Calculated properties

compound & symmetry & theory & result \\
\hline
As8CdZn3 & P-3m1, trigonal & HSE & maximum zone-centre phonon frequency ω_max of the modelled cell 213.1 cm-1; enthalpy of mixing ΔH_mix from the P-3m1 end members CdAs2 and ZnAs2 9.077 meV atom⁻¹ \\
CdI2 & R-3m, rhombohedral & rVV10 & maximum zone-centre phonon frequency ω_max of the modelled cell 129.3 cm-1 \\
Ag4Au4SSe3 & Cm, monoclinic & HSE & maximum zone-centre phonon frequency ω_max of the modelled cell 312.3 cm-1 \\
MgHgSe2 & P-4m2 & r²SCAN & maximum zone-centre phonon frequency ω_max of the modelled cell 284.5 cm-1; enthalpy of mixing ΔH_mix from the F-43m end members MgSe and HgSe 12.31 meV atom⁻¹ \\
Co2Ge2Lu & Fmmm, orthorhombic & PET-OMat-S (machine-learned potential) & maximum zone-centre phonon frequency ω_max of the modelled cell 314.9 cm-1 \\
CsPbCl3 & Cmcm & r²SCAN & maximum zone-centre phonon frequency ω_max of the modelled cell 228.1 cm-1 \\
Al3GaN4 & Pm-3m & GGA-PBEsol & maximum zone-centre phonon frequency ω_max of the modelled cell 675.8 cm-1; enthalpy of mixing ΔH_mix from the Fm-3m end members AlN and GaN 27.97 meV atom⁻¹ \\
Ag2B2SSeTe2 & C2, monoclinic & HSE & maximum zone-centre phonon frequency ω_max of the modelled cell 646.1 cm-1 \\
Br3ClNa4 & Pm-3m, cubic & GGA-PBEsol & maximum zone-centre phonon frequency ω_max of the modelled cell 164.8 cm-1; enthalpy of mixing ΔH_mix from the Fm-3m end members NaBr and NaCl 8.267 meV atom⁻¹ \\
As2BaSb2Sr3Zn2 & Pm, monoclinic & MACE-MPA-0 (machine-learned potential) & maximum zone-centre phonon frequency ω_max of the modelled cell 243.4 cm-1; enthalpy of mixing ΔH_mix from the P21/m end members Ba2ZnAsSb and Sr2ZnAsSb 4.992 meV atom⁻¹ \\
stannite Ag2ZnSiSe4 & I-42m & PET-OMat-S (machine-learned potential) & maximum zone-centre phonon frequency ω_max of the modelled cell 388.5 cm-1 \\
C6MgN6O6Sr2 & R-3, rhombohedral & r²SCAN & maximum zone-centre phonon frequency ω_max of the modelled cell 1577 cm-1 \\
BrCl3KPdRb & Pm, monoclinic & HSE & maximum zone-centre phonon frequency ω_max of the modelled cell 324.1 cm-1; enthalpy of mixing ΔH_mix from the Pmmm end members RbKPdBr4 and RbKPdCl4 1.135 meV atom⁻¹ \\
CrTe2 & Pa-3 & SevenNet-0 (machine-learned potential) & maximum zone-centre phonon frequency ω_max of the modelled cell 185.0 cm-1 \\
BCu2GaSe3Te & P1, triclinic & HSE & maximum zone-centre phonon frequency ω_max of the modelled cell 563.2 cm-1; enthalpy of mixing ΔH_mix from the I-4 end members Cu2GaBSe4 and Cu2GaBTe4 15.51 meV atom⁻¹ \\
KRb3Br2Cl2F4 & Amm2 & r²SCAN & maximum zone-centre phonon frequency ω_max of the modelled cell 360.4 cm-1; enthalpy of mixing ΔH_mix from the Amm2 end members KRb3Cl4F4 and KRb3Br4F4 -6.063 meV atom⁻¹ \\
Au2Ga2LaSc & C2/m, monoclinic & PET-MAD-S 1.6 (machine-learned potential) & maximum zone-centre phonon frequency ω_max of the modelled cell 212.6 cm-1 \\
Br3IO4Sc4 & Cm, monoclinic & r2SCAN+D3(BJ) & maximum zone-centre phonon frequency ω_max of the modelled cell 602.8 cm-1 \\
ZrTaSi & P4/nmm & PET-OMat-S (machine-learned potential) & maximum zone-centre phonon frequency ω_max of the modelled cell 341.3 cm-1 \\
AuInSeTe & P1, triclinic & r²SCAN & maximum zone-centre phonon frequency ω_max of the modelled cell 221.3 cm-1; enthalpy of mixing ΔH_mix from the P1 end members AuInTe2 and AuInSe2 11.35 meV atom⁻¹ \\
Cd4S3Se & Amm2, orthorhombic & r²SCAN & maximum zone-centre phonon frequency ω_max of the modelled cell 299.8 cm-1; enthalpy of mixing ΔH_mix from the P42/mnm end members CdS and CdSe 4.449 meV atom⁻¹ \\
HfSe6SnTi & Cm, monoclinic & rVV10 & maximum zone-centre phonon frequency ω_max of the modelled cell 248.4 cm-1 \\
ClLaTe & Pmmn, orthorhombic & HSE06+D3(BJ) & maximum zone-centre phonon frequency ω_max of the modelled cell 215.3 cm-1 \\
CuHgAl4 & P4/mmm & PET-OMat-S (machine-learned potential) & maximum zone-centre phonon frequency ω_max of the modelled cell 302.7 cm-1 \\